Compound	Space group	Case	Theory	Remark	Result
MoTaS2Se2	P-6m2	-0.8% biaxial strain in the (0001) plane	r²SCAN+D3(BJ)	-	density of states N(E) averaged over approximately EF ± 0.2 eV 0.456 states/eV per atom
tetragonal SrCaPt4Sb4	P4mm	+1.5% biaxial strain in the (001) plane	WC	doubtful	density of states N(E) averaged over approximately EF ± 0.2 eV 0.504 states/eV per atom
tetragonal LiGa6Al	P4/mmm	at 10 GPa	MS2	-	density of states N(E) averaged over approximately EF ± 0.2 eV 0.316 states/eV per atom
orthorhombic Sr2Mn4PbSi3	Amm2	on the lattice of Sr2Mn4Si3Ge	r2SCAN meta-GGA	-	density of states N(E) averaged over approximately EF ± 0.2 eV 0.440 states/eV per atom; degree of spin polarisation around EF -18.90 %; largest local magnetic moment (spin contribution) 2.348 μB
orthorhombic NbWRuNi5	Pmm2	-	DFT (PBEsol)	-	density of states N(E) averaged over approximately EF ± 0.2 eV 1.240 states/eV per atom
CaYLi2Pb2	P-3m1	-	OFR2	-	density of states N(E) averaged over approximately EF ± 0.2 eV 0.454 states/eV per atom
orthorhombic Ca2MgCo2	Immm	-	r2SCAN meta-GGA	doubtful: it relaxed to a cell whose proportions differ from the given one's by over 8%	density of states N(E) averaged over approximately EF ± 0.2 eV 0.684 states/eV per atom; degree of spin polarisation around EF -29.45 %; modulus of rigidity (Hill average) 25.80 GPa; Young's modulus (Voigt–Reuss–Hill average) 65.01 GPa; largest local magnetic moment (spin contribution) 1.788 μB; VRH Poisson's ratio 0.260
orthorhombic ZnPt4Ni2Pd2	Imm2	-	r2SCAN meta-GGA	-	density of states N(E) averaged over approximately EF ± 0.2 eV 0.688 states/eV per atom; degree of spin polarisation around EF -29.66 %; largest local magnetic moment (spin contribution) 1.030 μB
trigonal Hf2O	P-3m1	-	r²SCAN+rVV10	-	density of states N(E) averaged over approximately EF ± 0.2 eV 0.212 states/eV per atom; average vF 7.185 10⁵ m/s
Ti3Mo2Al	P4/mmm	-	PBEsol+SOC	-	density of states N(E) averaged over approximately EF ± 0.2 eV 1.036 states/eV per atom
NiSi	C2/m	-	HSE06 hybrid DFT	-	density of states N(E) averaged over approximately EF ± 0.2 eV 0.214 states/eV per atom
RhCuO3	C2/m	on the lattice of CoCuO3	r2SCAN meta-GGA	doubtful: the average over energy may be far from the value at the Fermi level itself, and can even change the other way	density of states N(E) averaged over approximately EF ± 0.2 eV 0.582 states/eV per atom